Computed values

[r²SCANh] CaTi₄N₆ (Cmcm): calculated least direct gap = 1.48 eV, density = 4.52 g/cm³, energy above competing phases = -9 meV/atom
[HSEsol] BiAl(BO₃)₂ (C2): formation energy = -2.40 eV per atom
[r²SCAN] UPt₃ (Pm3̄m): largest atomic moment = 2.00 μB, magnetisation = 0.35 T, size of the spin polarisation at Fermi level = 93 %, lead of parallel spins over the best other order = 17 meV per magnetic atom; vs measured: UPt3 (P63/mmc): ordered moment = 0.02 μB (for U, neutron diffraction)
[r²SCAN] RbNa₂NbO₄ (I4̄2m): density = 3.57 g/cm³, energy above competing phases = 20 meV/atom, cohesive energy = 4.98 eV/atom
[r²SCAN] In₂AlN₃ (Cmc2₁), H in an interstitial position (Hᵢ) (remark: may include the filling of a band): binding energy of one added H atom = -1.46 eV
[r²SCAN] dicalcium magnesium disilicate (P4̄2₁m): density = 2.97 g/cm³, energy above competing phases = 21 meV/atom, cohesive energy = 6.13 eV/atom; vs measured: density = 2.95 g/cm³ (akermanite, given as relative density)
[r²SCAN] VGe (P2₁3): shear modulus = 77 GPa, Young's modulus = 201 GPa
[HSE06] Ba₂ZnN₂ (I4/mmm): calculated band gap = 1.24 eV
[r²SCAN] Cu₁₆Al₁₅SbSe₁₆S₁₆ (C2), (201) facet: surface energy = 0.49 J/m²
[r²SCAN] LiTaO₂ (P6₃/mmc): formation energy = -2.59 eV per atom
[r²SCAN] Ti₂NiAl₃ (P6₃/mmc), neutral Ti vacancy (V_Ti), Ti-rich regime: formation energy = 2.97 eV
[r²SCAN, against HSE06's band edges] K2NiF4-type Ba₂ZrO₄, Ga dopant on a Zr site (Ga_Zr): defect's acceptor level, above the valence-band top = 0.92 eV, defect's deepest level, from the nearer band edge = 0.92 eV